{"compound": "3C-SiC", "space_group": "F-43m", "system": "-1.2% biaxial strain in the (001) plane", "method": "GFN1-xTB (tight binding)", "strain-induced change in total energy [meV atom⁻¹]": 3.603, "average in-plane normal stress (+ tensile, − compressive) [GPa]": -4.313}
{"compound": "ordered Sc0.5Al0.5N", "space_group": "R-3m", "system": "under biaxial strain of -2.4% in the (0001) plane, other dimensions fixed", "method": "AM05", "strain-induced change in total energy [meV atom⁻¹]": 22.86, "average in-plane normal stress (+ tensile, − compressive) [GPa]": -16.03}
{"compound": "Ag", "space_group": "Fm-3m", "system": "-1.5% biaxial strain in the (001) plane", "method": "PBEsol+SOC", "remark": "doubtful: the k-mesh, or the interpolation on it, may be too coarse", "strain-induced change in total energy [meV atom⁻¹]": 1.754, "average in-plane normal stress (+ tensile, − compressive) [GPa]": -1.403}
{"compound": "AlB2N2P", "space_group": "P3m1", "system": "(0001) plane strained biaxially by +0.75%", "method": "PBE", "strain-induced change in total energy [meV atom⁻¹]": 1.413, "average in-plane normal stress (+ tensile, − compressive) [GPa]": 3.146}
{"compound": "osbornite (TiN)", "system": "+2% [111] uniaxial strain", "method": "MEAM (force field)", "strain-induced change in total energy [meV atom⁻¹]": 5.371, "σ_uniaxial (tensile > 0) [GPa]": 8.999}
{"compound": "ordered Si0.5Ge0.5", "space_group": "Pmma", "system": "(001) plane strained biaxially by -1.5%", "method": "GFN1-xTB (tight binding)", "strain-induced change in total energy [meV atom⁻¹]": 3.957, "average in-plane normal stress (+ tensile, − compressive) [GPa]": -1.833}
{"compound": "vacancy-ordered double perovskite Cs2SnCl6", "space_group": "Fm-3m", "system": "under biaxial strain of +1% in the (001) plane, other dimensions fixed", "method": "PBEsol", "strain-induced change in total energy [meV atom⁻¹]": 0.219, "average in-plane normal stress (+ tensile, − compressive) [GPa]": 0.233}
{"compound": "wurtzite ZnO", "space_group": "P6_3mc", "system": "(0001) plane strained biaxially by +0.8%", "method": "Tersoff (force field)", "strain-induced change in total energy [meV atom⁻¹]": 1.036, "average in-plane normal stress (+ tensile, − compressive) [GPa]": 1.761}